Computed values

[transition-state theory on HSE06-D3(BJ)//r2SCAN+rVV10 with a ωB97M-V cluster correction] slab of Si(111) whose top-layer atoms are each capped with one H, etch step (*Si)Si(OH)3 + H2O(g) → *SiH + Si(OH)4(g) (H2O breaking the last Si-Si back bond; once the site has reacted with 2 H2O), supercell cross-section 1.15 nm² (remark: r2SCAN+rVV10 missed its lab check on barriers): log₁₀ of the barrier-crossing rate (s⁻¹ per free site) from the gas phase at 25 °C and 1 Torr = -15.6, log₁₀ of the barrier-crossing rate (s⁻¹ per free site) from the gas phase at 250 °C and 1 Torr = -8.4, log₁₀ of the barrier-crossing rate (s⁻¹ per free site) from the gas phase at 600 °C and 1 Torr = -4.5, log₁₀[k(25 °C)/s⁻¹] for reaction from the adsorbed complex = -12.0, log₁₀[k(250 °C)/s⁻¹] for reaction from the adsorbed complex = -2.0, log₁₀[k(600 °C)/s⁻¹] for reaction from the adsorbed complex = 3.3
[transition-state theory on ωB97M-V//r2SCAN+rVV10] α-cristobalite SiO₂(101) with 4.9 single Si-OH groups per nm², etch step (*O)3SiF + CH2F2(g) → (*O)2SiF2 + *OCH2F (CH2F2 breaking the Si-O back bond), 1.63 nm^2 surface supercell (remark: r2SCAN+rVV10 missed its lab check on barriers): log10 r (r in s⁻¹ per free site) from the gas phase at 1 Torr, 25 °C = -39.2, log10 r (r in s⁻¹ per free site) from the gas phase at 1 Torr, 250 °C = -21.7, log10 r (r in s⁻¹ per free site) from the gas phase at 1 Torr, 600 °C = -12.2, log10 of the rate coefficient in s⁻¹ for crossing the activation barrier from the adsorbed state, 25 °C = -34.4, log10 of the rate coefficient in s⁻¹ for crossing the activation barrier from the adsorbed state, 250 °C = -14.7, log10 of the rate coefficient in s⁻¹ for crossing the activation barrier from the adsorbed state, 600 °C = -4.1
[transition-state theory on RPBE//r2SCAN+rVV10] β-Si₃N₄(0001) slab with 6.0 NH₂ and 6.0 NH surface sites per nm², reaction N-H* + SiHCl3 → N-SiCl3* + H2 (first ligand exchange), slab area 1.50 nm² per cell (remark: r2SCAN+rVV10 missed its lab check on barriers): log10 of the barrier-crossing rate in s⁻¹ per vacant site from the gas phase at 100 °C and 1 Torr = -23.4, log10 of the barrier-crossing rate in s⁻¹ per vacant site from the gas phase at 200 °C and 1 Torr = -18.4, log10 of the barrier-crossing rate in s⁻¹ per vacant site from the gas phase at 300 °C and 1 Torr = -15.1, log10 of the barrier-crossing rate in s⁻¹ per vacant site from the gas phase at 400 °C and 1 Torr = -12.8
[transition-state theory on HSE06-D3(BJ)//r2SCAN+rVV10] hydrogen-passivated Si₀.₅Ge₀.₅(100)-2×1 surface with a single H bonded to every dimer atom, etch step (*GeH)(*Si)2SiH + HF(g) → (*Si)2SiHF + *GeH2 (HF breaking the Si-Ge dimer bond), scission of the 2.46 Å bond at the Si center initially coordinated by one H (1.49 Å), two Si (2.35, 2.36 Å) and one Ge (2.46 Å), 1.22 nm² cell (remark: r2SCAN+rVV10 missed its lab check on barriers; one random arrangement of the alloy): log₁₀ of the barrier-crossing rate (s⁻¹ per free site) from the gas phase at 25 °C and 1 Torr = -18.7, log₁₀ of the barrier-crossing rate (s⁻¹ per free site) from the gas phase at 250 °C and 1 Torr = -9.2, log₁₀ of the barrier-crossing rate (s⁻¹ per free site) from the gas phase at 600 °C and 1 Torr = -4.0, log₁₀[k(25 °C)/s⁻¹] for reaction from the adsorbed complex = -11.9
[transition-state theory on HSE06-D3(BJ)//r2SCAN+rVV10 with a ωB97M-V cluster correction] slab of Ge(111) whose top-layer atoms are each capped with one Cl, etch step (*Ge)3GeCl + H2O(g) → (*Ge)2GeCl(OH) + *GeH (H2O breaking the Ge-Ge back bond), supercell cross-section 1.25 nm² (remark: r2SCAN+rVV10 missed its lab check on barriers): log₁₀ of the barrier-crossing rate (s⁻¹ per free site) from the gas phase at 25 °C and 1 Torr = -36.0, log₁₀ of the barrier-crossing rate (s⁻¹ per free site) from the gas phase at 250 °C and 1 Torr = -19.7, log₁₀ of the barrier-crossing rate (s⁻¹ per free site) from the gas phase at 600 °C and 1 Torr = -10.9, log₁₀[k(25 °C)/s⁻¹] for reaction from the adsorbed complex = -29.6
[transition-state theory on rev-vdW-DF2//r2SCAN+rVV10] H-covered 4H-SiC(000-1) with bilayer steps, reaction AlCH3(g) + H* → AlH(CH3)* (insertion in a surface bond) at a surface Si atom at a step's edge, 2.62 nm² cell (remark: not checked against measurements): log10 r (r in s⁻¹ per free site), from the gas phase at 1 Torr and 1100 °C = -0.5, log10 r (r in s⁻¹ per free site), from the gas phase at 1 Torr and 1350 °C = 0.1, log10 r (r in s⁻¹ per free site), from the gas phase at 1 Torr and 1600 °C = 0.5, lg(k/s⁻¹), adsorbed state → TS, at 1100 °C = 7.7
[transition-state theory on HSE06-D3(BJ)//r2SCAN+rVV10] GaN(0001̄) with adsorbed H, reaction H(g) + H* → H2(g) (abstraction by a radical) at a surface N atom, 0.75 ML H coverage, 1.05 nm² surface cell (remark: r2SCAN+rVV10 missed its lab check on barriers): log10 r (r in s⁻¹ per free site), from the gas phase at 1 Torr and 700 °C = 3.7, log10 r (r in s⁻¹ per free site), from the gas phase at 1 Torr and 900 °C = 4.0, log10 r (r in s⁻¹ per free site), from the gas phase at 1 Torr and 1100 °C = 4.3
[transition-state theory on HSE06-D3(BJ)//r2SCAN+rVV10] NH₂/NH₃-terminated AlN(0001) (3:1 ratio, all topmost Al sites occupied), etch step *Al + *NH2 + HI(g) → *Al-I + NH3(g) (HI turning NH2 into NH3), supercell cross-section 1.00 nm² (remark: not checked against measurements; a higher saddle may lie on the way; the polar slab has an unscreened field; the products lie above the transition state; the saddle covers only a later part of the step; the saddle may be that of another motion): log₁₀ of the barrier-crossing rate (s⁻¹ per free site) from the gas phase at 25 °C and 1 Torr = 2.3, log₁₀ of the barrier-crossing rate (s⁻¹ per free site) from the gas phase at 250 °C and 1 Torr = 2.2, log₁₀ of the barrier-crossing rate (s⁻¹ per free site) from the gas phase at 600 °C and 1 Torr = 2.1, log10(k/s⁻¹) for barrier crossing from the start of the reaction path at 25 °C = 6.6, log10(k/s⁻¹) for barrier crossing from the start of the reaction path at 250 °C = 9.4, log10(k/s⁻¹) for barrier crossing from the start of the reaction path at 600 °C = 10.9
[transition-state theory on HSE06-D3(BJ)//r2SCAN+rVV10] clean GaP(001)-2×4 with mixed dimers, reaction PH3(g) → PH2* + H* (dissociative adsorption; PH2 goes to the Ga atom and H to the P atom) at the two atoms of one dimer (bare Ga and bare P), 2.36 nm² cell (remark: r2SCAN+rVV10 missed its lab check on barriers): log10 r (r in s⁻¹ per free site), from the gas phase at 1 Torr and 400 °C = 0.9, log10 r (r in s⁻¹ per free site), from the gas phase at 1 Torr and 550 °C = 1.3, log10 r (r in s⁻¹ per free site), from the gas phase at 1 Torr and 700 °C = 1.6, lg(k/s⁻¹), adsorbed state → TS, at 400 °C = 5.7, lg(k/s⁻¹), adsorbed state → TS, at 550 °C = 6.9, lg(k/s⁻¹), adsorbed state → TS, at 700 °C = 7.8
[transition-state theory on rev-vdW-DF2//r2SCAN+rVV10] clean Ge₀.₈₇₅Sn₀.₁₂₅(001)-(2×1) at the in-plane lattice constant of Ge (−1.9% strain), reaction PH3(g) → PH2* + H* (dissociative adsorption) at the two atoms of one dimer (bare Ge and bare Ge), periodic surface cell, 2.56 nm² (remark: r2SCAN+rVV10 missed its lab check on barriers; one random arrangement of the alloy): log10 r (r in s⁻¹ per free site), from the gas phase at 1 Torr and 300 °C = 1.1, log10 r (r in s⁻¹ per free site), from the gas phase at 1 Torr and 400 °C = 1.3, log10 r (r in s⁻¹ per free site), from the gas phase at 1 Torr and 500 °C = 1.4, lg(k/s⁻¹), adsorbed state → TS, at 300 °C = 5.2, lg(k/s⁻¹), adsorbed state → TS, at 400 °C = 6.2, lg(k/s⁻¹), adsorbed state → TS, at 500 °C = 7.0
[transition-state theory on rev-vdW-DF2//r2SCAN+rVV10] bare Co(0001), etch step CH3F(g) → CH3 (on 3 Co) + F (on 3 Co) (CH3F breaking its C-F bond), 0.84 nm² cell (remark: not checked against measurements): log10 r (r in s⁻¹ per free site) from the gas phase at 1 Torr, 25 °C = -9.7, log10 r (r in s⁻¹ per free site) from the gas phase at 1 Torr, 250 °C = -3.8, log10 r (r in s⁻¹ per free site) from the gas phase at 1 Torr, 600 °C = -0.4, log10 of the rate coefficient in s⁻¹ for crossing the activation barrier from the adsorbed state, 25 °C = -2.7, log10 of the rate coefficient in s⁻¹ for crossing the activation barrier from the adsorbed state, 250 °C = 4.2
[transition-state theory on rev-vdW-DF2//r2SCAN+rVV10] amorphous Al2O3 with 7.2 F per nm², ligand transfer F* + BCl3 → Cl* + BFCl2, which hands Cl to a top Al atom (originally bonded to 2 O and 2 F), 1.11 nm² cell (remark: r2SCAN+rVV10 missed its lab check on barriers; a barrierless path may exist; a lower path may exist; one patch of a glass that a learned potential made; the surface is metastable, as it has a lower form): log10 r (r in s⁻¹ per free site) from the gas phase at 1 Torr, 150 °C = 2.7, log10 r (r in s⁻¹ per free site) from the gas phase at 1 Torr, 250 °C = 2.4, log10 r (r in s⁻¹ per free site) from the gas phase at 1 Torr, 350 °C = 2.3, log10 of the rate coefficient in s⁻¹ for crossing the activation barrier from the adsorbed state, 150 °C = 9.3, log10 of the rate coefficient in s⁻¹ for crossing the activation barrier from the adsorbed state, 250 °C = 9.8, log10 of the rate coefficient in s⁻¹ for crossing the activation barrier from the adsorbed state, 350 °C = 10.2
[transition-state theory on r2SCAN+rVV10] clean surface of amorphous HfO₂, etch step CCl4(g) → CCl3 (near the surface, with no covalent bond to it) + Cl (on 1 Hf), where the CCl3 is held as a cation (CCl4 breaking its C-Cl bond), 1.19 nm^2 surface supercell (remark: not checked against measurements; one patch of a glass that a learned potential made): log10 r (r in s⁻¹ per free site) from the gas phase at 1 Torr, 600 °C = 3.9, log10 of the rate coefficient in s⁻¹ for crossing the activation barrier from the adsorbed state, 25 °C = 4.5, log10 of the rate coefficient in s⁻¹ for crossing the activation barrier from the adsorbed state, 250 °C = 8.1, log10 of the rate coefficient in s⁻¹ for crossing the activation barrier from the adsorbed state, 600 °C = 10.0